1-hexyne adsorbed on bare Ru(0001) (1.01 nm² cell) was studied in r2SCAN+rVV10, where its nearest-neighbor distance from the molecule's C to surface Ru equals 2.13 Å, its maximum C-C bond elongation in the molecule upon adsorption equals 19 % and its net charge of the adsorbed molecule by Bader charge analysis equals -0.67 e.